Calculated properties

formula & symmetry & system & theory & remark & result & experiment \\
\hline
ordered Sn0.5Si0.5O2 & P-421m, tetragonal & - & rigid-ion Morse (force field) & - & compression modulus 250 GPa & - \\
V4Sb2O9 & Pbam & - & PBE+U & - & magnetic moment per atom 0.5 μB per atom & - \\
NbS2 & - & sheet, -1.5% biaxial strain in its plane & r2SCAN & - & electron work function 5.4 eV & - \\
B2Fe3Ni & Fmm2, orthorhombic & +1.12% shear strain between [001] and [100] & PBEsol & - & electronic density of states near the Fermi level (within about 0.2 eV) 0.732 states/eV per atom; spin polarization near EF -17.32 %; largest atomic spin magnetic moment 2.008 μB; E_strain 0.453 meV/atom; τ_shear 1.477 GPa & - \\
Cd6Se5Te & R3, rhombohedral & +3% uniaxial strain along [0001], other dimensions held & PBE0@PBE & - & calculated Eg 2.0 eV & - \\
BiO4Sb & Cmmm, orthorhombic & +2.4% uniaxial strain along [001] & CHGNet 0.3.0 (machine-learned potential) & - & E_strain 4.032 meV/atom; uniaxial stress (tension positive) 3.811 GPa & - \\
Co2Fe & P-6m2, hexagonal & at 4 GPa & PBEsol & doubtful: a reported test of magnetic order or of stability may not show what is said of it & magnetic moment per atom 0.6 μB per atom & - \\
Ga4O8Si & C2/m, monoclinic & - & MACE-MPA-0 (machine-learned potential) & - & volume per atom 11 Å^3/atom & - \\
ReSiTi & P-62m, hexagonal & +1% uniaxial strain along [0001] & PBE & - & average lateral strain -0.242 % & - \\
ordered Ga1.5Al1.5NAs2 & P3m1, trigonal & - & MACE-MPA-0 (machine-learned potential) & - & GH 27.25 GPa; E_Hill 72.97 GPa; second-order elastic constant C11 97.91 GPa; second-order elastic constant C12 57.81 GPa; second-order elastic constant C13 57.57 GPa; second-order elastic constant C33 149.3 GPa & - \\
B2FePd & Amm2, orthorhombic & - & LDA & - & magnetic moment per atom 0.2 μB per atom & - \\
Ge2MgO5Zr & P3m1, trigonal & - & optB88-vdW & - & calculated direct gap Eg,dir 1.138 eV & - \\
2H-CSi & P63mc, hexagonal & +0.75% biaxial strain in the (0001) plane & PBE0@PBE & - & calculated direct gap Eg,dir 5.631 eV & unstrained CSi (cubic, F-43m): smallest direct gap = 6.0 eV (300 K) \\
Ti7C3N4 & I4mm & - & PET-OMat-S (machine-learned potential) & - & formation energy -1.4 eV per atom & - \\
Na2LiF3 & P-3m1 & -2% biaxial strain in the (0001) plane & PET-OMAD-S (machine-learned potential) & - & E_strain 3.230 meV/atom; average in-plane stress (tensile positive) -2.513 GPa & - \\
Ta2Be & I4/mcm & - & SevenNet-0 (machine-learned potential) & - & volume per atom 15 Å^3/atom & - \\
Bi2Te3 & R-3m, rhombohedral & - & PBE+D3(BJ) & - & lowest q = 0 optical phonon frequency ν_opt (minus sign if imaginary) 42.08 cm^-1 & - \\
PtS4Zr & P2/m, monoclinic & -4.5% biaxial strain in the (100) plane, other dimensions held & PBE+D3(BJ) & - & avg. NN distance rNN 2.432 Å; smallest first-neighbour distance of platinum 2.399 Å; longest Pt bond length in the first coordination shell 2.443 Å & - \\
ordered TaW0.5Mo0.5Se4 & P3m1, trigonal & +3% biaxial strain in the (0001) plane, other dimensions held & LDA & doubtful & electronic density of states near the Fermi level (within about 0.4 eV) 0.361 states/eV per atom & - \\
CN4Ti4V & R3m, rhombohedral & - & SevenNet-l3i5 (machine-learned potential) & - & formation energy -1.4 eV per atom & - \\
CoNi3Si8 & Pmmm & +2% biaxial strain in the (001) plane & PET-OMAD-S (machine-learned potential) & - & E_strain 8.399 meV/atom; average in-plane stress (tensile positive) 5.099 GPa & - \\
N4Sn3 & I-43d, cubic & - & PET-OMAD-S (machine-learned potential) & - & volume per atom 15 Å^3/atom & - \\
Si2Sn & P6/mmm, hexagonal & - & PBE & - & formation energy 0.4 eV per atom & - \\
Pt3Si4Ti & Pm, monoclinic & -2.25% biaxial strain in the (001) plane & r2SCAN & - & E_strain 12.91 meV/atom; average in-plane stress (tensile positive) -6.158 GPa & - \\